formula	space group	system	theory	remark	result
RbSc₂Cl₇	Cmmm	-	DFT-PBEsol	-	incompressibility 40 GPa
MgHfIrIn	F-43m	-	BLYP	-	electronic density of states near the Fermi level (within about 0.2 eV) 0.512 states/eV per atom; mean Fermi speed 4.386 10⁵ m/s
CaYAgGa	F-43m	-	DFT (r2SCAN)	-	ΔE_f -0.47 eV per atom
SrSnWO₆	P312	-	vdW-DF2	-	lowest zone-center optical phonon frequency (negative if imaginary) 66.42 cm-1
La₂Ni₂GeAs	P-6m2	-	HSEsol	-	average volume per atom 20.2 Å³/atom
TiMo3C2P2	P3m1	-	MACE-MPA-0 (machine-learned potential)	-	ΔE_f -0.54 eV per atom
Sc₂Ni₂Ge	Immm	+3% biaxial strain in the (010) plane	PET-OMAD-S (machine-learned potential)	-	lowest zone-center optical phonon frequency (negative if imaginary) 99.57 cm-1
AlB₄P₃As₂	R3m	-	DFT (r2SCAN)	-	lowest zone-center optical phonon frequency (negative if imaginary) 92.16 cm-1
Ti2V3C4	C2/m	at 8 GPa	DFT (r2SCAN)	-	calculated band gap 0.00 eV
MgLaAgP₂	P3m1	on the lattice of MgLaAuP2	DFT-PBEsol	-	lowest zone-center optical phonon frequency (negative if imaginary) 96.20 cm-1
CsKLi₂ZrS₄	P2	-	DFT-PBEsol	without LO-TO splitting	top zone-centre optical mode 453 cm-1
Co₂CuAl₃	Cmmm	-	hybrid DFT (HSE06)	without LO-TO splitting	top zone-centre optical mode 366 cm-1
TiCu₂Ag	P4mm	-	MS2	doubtful: it includes the strain energy of another functional's geometry	ΔE_f 0.04 eV per atom
TiIn	Pmma	-	hybrid DFT (HSE06)	-	calculated band gap 0.00 eV
ordered In₀.₄Al₀.₆P	I-4m2	at 3 GPa	PET-MAD-S 1.6 (machine-learned potential)	-	lowest zone-center optical phonon frequency (negative if imaginary) 58.68 cm-1
CsCdSbCl6	P312	-	DFT-PBEsol	-	lowest zone-center optical phonon frequency (negative if imaginary) 27.47 cm-1; average high-frequency dielectric constant 3.106; isotropically averaged refractive index n(λ → ∞) 1.762; linear birefringence (e-ray index minus o-ray index) -0.173
Rb₂ZnGeSe₄	I-42m	-3% biaxial strain in the (100) plane	DD-RSH-CAM	-	calculated direct band gap 3.711 eV
WPt₅	P-62m	at 4.5 GPa	CHGNet 0.3.0 (machine-learned potential)	-	average volume per atom 15.3 Å³/atom
CdHgZn₂S₄	R3m	-	DFT-PBEsol	-	lowest zone-center optical phonon frequency (negative if imaginary) 26.93 cm-1
Cd₂Zr₃O₈	C2/m	-	PBE0	-	incompressibility 124 GPa
LiAg₂Ge	Fm-3m	-	PET-OMAD-S (machine-learned potential)	-	incompressibility 77 GPa
LiHfPdAl	F-43m	-	vdW-DF-cx	-	ΔE_f -0.57 eV per atom
Ba₂ZnCd₃O₆	C2	-	MACE-MPA-0 (machine-learned potential)	-	ω_max(Γ) of the simulation cell 488.1 cm-1
Tl₂SnSTe₂	P3m1	-	DFT-PBEsol	without LO-TO splitting	top zone-centre optical mode 159 cm-1